Computed values

According to PBEsol, wurtzite AlN with Sc on 16.7% of the cation sites ((0001) film at +1% biaxial strain, one quasi-random Al40Sc8N48 cell) (remark: not checked against measurements) has a lattice constant a of 3.219 Å and a lattice constant c of 4.947 Å. According to HSE06, wurtzite-type GaN (at zero stress) has a lattice constant a of 3.185 Å and a lattice constant c of 5.178 Å. According to PBEsol, polar orthorhombic (Pca21) HfO2 with Al on 6.25% of the cation sites and compensating vacancies on 1.56% of the O sites, with the dopants filling adjacent cation planes in turn, normal to the polar phase's b axis (stress-free, Hf30Al2O63 cell) (remark: not checked against measurements) has a lattice constant a of 5.228 Å, a lattice constant b of 5.005 Å and a lattice constant c of 5.044 Å. In experiments on YCu2Ge2 (I4/mmm), a = 4.035, c = 10.303 Å (CeAl2Ga2 type). According to r2SCAN, YCu2Ge2 (space group I4/mmm) has a lattice constant a of 4.034 Å and a lattice constant c of 10.249 Å. According to HSE06, polar orthorhombic ZrO2 whose cation sites are 12.5% Gd and 6.25% Si, with 3.12% of the O sites vacant to compensate (zero stress, one Zr26Gd4Si2O62 special quasirandom structure (SQS)) (remark: not checked against measurements; the polar phase is strongly distorted) has a lattice constant a of 5.267 Å, a lattice constant b of 5.104 Å and a lattice constant c of 5.131 Å. According to PBEsol, wurtzite AlN co-doped with Mg (16.7% of cation sites) and Ta (8.33% of cation sites) (zero stress, one Al36Mg8Ta4N48 special quasirandom structure (SQS)) (remark: not checked against measurements) has a lattice constant a of 3.189 Å and a lattice constant c of 5.030 Å. According to PBEsol, the polar Pca2₁ phase of HfO2 with 6.25 cat.% Nd and compensating vacancies on 1.56% of O sites ((111) layer biaxially strained by -2%, one Hf30Nd2O63 quasirandom cell, no configurational averaging) (remark: not checked against measurements) has a lattice constant a of 5.206 Å, a lattice constant b of 5.018 Å and a lattice constant c of 5.071 Å. At the r2SCAN level, zinc blende GaN with B on 2.08% of the cation sites (stress-free, one quasi-random Ga47BN48 cell) (remark: not checked against measurements) shows a lattice constant a of 4.480 Å. At the r²SCAN+rVV10 level, zinc blende AlN co-doped with 8.33% Ca and 8.33% Ti on the cation sites (zero stress, one Al40Ca4Ti4N48 special quasirandom structure (SQS)) (remark: not checked against measurements) shows a lattice constant a of 4.452 Å. At the PBEsol level, the polar Pca2₁ phase of ZrO2 with 3.12 cat.% Ca and compensating vacancies on 1.56% of O sites ((001) layer biaxially strained by -2%, one Zr31CaO63 quasirandom cell, no configurational averaging) (remark: not checked against measurements) shows a lattice constant a of 5.154 Å, a lattice constant b of 4.953 Å and a lattice constant c of 5.162 Å. According to r2SCAN, Ni3Sn (space group Pmmn) (axes a < c < b) has a lattice constant a of 4.224 Å, a lattice constant b of 5.279 Å and a lattice constant c of 4.495 Å. According to PBEsol, wurtzite GaN with In on 33.3% of the cation sites ((0001) film at -3% biaxial strain, one quasi-random Ga32In16N48 cell) (remark: not checked against measurements) has a lattice constant a of 3.200 Å and a lattice constant c of 5.456 Å. According to PBEsol, wurtzite AlN with Mg on 16.7% of the cation sites and Hf on 16.7% of the cation sites ((0001) film at +1% biaxial strain, one quasi-random Al32Mg8Hf8N48 cell) (remark: not checked against measurements) has a lattice constant a of 3.276 Å and a lattice constant c of 4.973 Å. According to HSE06, the polar Pca2₁ phase of ZrO2 with 9.38 cat.% Mg and compensating vacancies on 4.69% of O sites (zero stress, one Zr29Mg3O61 special quasirandom structure (SQS)) (remark: not checked against measurements; a more distorted form of the stress-free polar phase is lower) has a lattice constant a of 5.214 Å, a lattice constant b of 5.075 Å and a lattice constant c of 5.084 Å. According to HSE06, wurtzite Al0.75Sc0.25N co-doped with Mg on 4.17% of cation sites and O on 4.17% of anion sites (zero stress, one Al34Sc12Mg2N46O2 special quasirandom structure (SQS)) (remark: not checked against measurements) has a lattice constant a of 3.228 Å and a lattice constant c of 5.003 Å. At the PBEsol level, perovskite-type SrTiO3 in which lanthanum replaces 1 of the strontium atoms and aluminum replaces 1 of the titanium atoms in 4 formula units (lowest arrangement found, (111) film at -2% biaxial strain, space group P1, pseudocubic axes a ≤ b ≤ c) (remark: not checked against measurements; for one orientation of the dopants) shows a lattice constant a of 3.812 Å, a lattice constant b of 3.820 Å, a lattice constant c of 3.846 Å, a volume per formula unit of 55.97 Å³, a mean bond angle at the anions that join octahedra of 168.7 degrees and a largest deviation of a cell angle from 90° of 1.5 degrees. At the r2SCAN level, the polar Pca2₁ phase of HfO2 with 12.5 cat.% La and compensating vacancies on 3.12% of O sites ((001) layer biaxially strained by 0%, one Hf28La4O62 quasirandom cell, no configurational averaging) (remark: not checked against measurements) shows a lattice constant a of 5.289 Å, a lattice constant b of 5.107 Å and a lattice constant c of 5.157 Å. According to LDA, wurtzite Al0.75Sc0.25N co-doped with Si on 8.33% of cation sites and C on 8.33% of anion sites (zero stress, one Al32Sc12Si4C4N44 special quasirandom structure (SQS)) (remark: not checked against measurements) has a lattice constant a of 3.207 Å and a lattice constant c of 4.919 Å. At the r²SCAN+rVV10 level, zinc blende AlN with In on 41.7% of the cation sites (stress-free, one quasi-random Al28In20N48 cell) (remark: not checked against measurements) shows a lattice constant a of 4.615 Å. At the PBEsol level, wurtzite AlN co-doped with B (4.17% of cation sites) and La (4.17% of cation sites) (zero stress, one Al44B2La2N48 special quasirandom structure (SQS)) (remark: not checked against measurements) shows a lattice constant a of 3.125 Å and a lattice constant c of 5.007 Å. According to PBEsol, Sc-doped wurtzite AlN with Sc on 8.33% of cation sites ((0001) layer biaxially strained by -2%, one Al44Sc4N48 quasirandom cell, no configurational averaging) (remark: not checked against measurements) has a lattice constant a of 3.087 Å and a lattice constant c of 5.065 Å. According to LDA, Ga0.75Sc0.25N, layered hexagonal, buckling suppressed by constraint, Gd dopant on 8.33% of cation sites (zero stress, one Ga32Sc12Gd4N48 special quasirandom structure (SQS)) (remark: not checked against measurements) has a lattice constant a of 3.450 Å and a lattice constant c of 4.567 Å. At the r²SCAN+rVV10 level, perovskite SrTiO3 with 1 Mg and 2 Ta both substituting for Ti per 8 formula units (most stable configuration found, fully relaxed, P1 symmetry, pseudocubic a ≤ b ≤ c) (remark: not checked against measurements; its symmetry isn't settled) shows a lattice constant a of 3.915 Å, a lattice constant b of 3.915 Å, a lattice constant c of 3.963 Å, a volume per formula unit of 60.74 Å³ and a mean bond angle at the anions that join octahedra of 171.0 degrees. According to LDA, rock salt AlN with In on 4.17% of the cation sites (stress-free, one quasi-random Al46In2N48 cell) (remark: not checked against measurements) has a lattice constant a of 4.044 Å. At the r2SCAN level, wurtzite Al0.75Sc0.25N with silicon substituted on 6.25% of cation sites and a compensating cation-vacancy concentration of 2.08% of cation sites ((0001) layer biaxially strained by -3%, one Al32Sc12Si3N48 quasirandom cell, no configurational averaging) (remark: not checked against measurements) shows a lattice constant a of 3.119 Å and a lattice constant c of 5.138 Å. At the LDA level, polar orthorhombic (Pca21) HfO2 with Ti on 12.5% of the cation sites ((111) layer biaxially strained by 0%, one Hf28Ti4O64 quasirandom cell, no configurational averaging) (remark: not checked against measurements) shows a lattice constant a of 5.159 Å, a lattice constant b of 4.933 Å and a lattice constant c of 4.966 Å. According to r2SCAN, Ni3AuSi6 (space group R-3m, no. 166) has a lattice constant a (hexagonal axes) of 3.749 Å and a lattice constant c (hexagonal axes) of 33.662 Å. At the r²SCAN+rVV10 level, polar orthorhombic (Pca21) Hf0.5Zr0.5O2 with Ge on 6.25% of the cation sites ((001) layer biaxially strained by -2%, one Hf15Zr15Ge2O64 quasirandom cell, no configurational averaging) (remark: not checked against measurements) shows a lattice constant a of 5.172 Å, a lattice constant b of 4.917 Å and a lattice constant c of 5.114 Å. At the r2SCAN level, the polar Pca2₁ phase of Hf0.75Zr0.25O2 with 6.25 cat.% Sr and compensating vacancies on 3.12% of O sites (zero stress, one Hf23Zr7Sr2O62 special quasirandom structure (SQS)) (remark: not checked against measurements) shows a lattice constant a of 5.282 Å, a lattice constant b of 5.045 Å and a lattice constant c of 5.118 Å. At the LDA level, wurtzite GaN co-doped with Zn (16.7% of cation sites) and Zr (16.7% of cation sites) (zero stress, one Ga32Zn8Zr8N48 special quasirandom structure (SQS)) (remark: not checked against measurements) shows a lattice constant a of 3.238 Å and a lattice constant c of 5.168 Å. At the r²SCAN+rVV10 level, wurtzite ZnO with titanium substituted on 2.08% of cation sites and a compensating cation-vacancy concentration of 2.08% of cation sites (zero stress, one Zn46TiO48 special quasirandom structure (SQS)) (remark: not checked against measurements) shows a lattice constant a of 3.229 Å and a lattice constant c of 5.195 Å. According to r²SCAN+rVV10, perovskite-type SrTiO3 in which lanthanum replaces 1 of the strontium atoms and aluminum replaces 1 of the titanium atoms in 4 formula units (lowest arrangement found, (001) film clamped to the lattice of LaNiO3, space group P2, pseudocubic axes a ≤ b) (remark: not checked against measurements; for one orientation of the dopants) has a lattice constant a of 3.806 Å, a lattice constant b of 3.806 Å, a lattice constant c of 3.929 Å, a volume per formula unit of 56.90 Å³ and a mean bond angle at the anions that join octahedra of 171.4 degrees.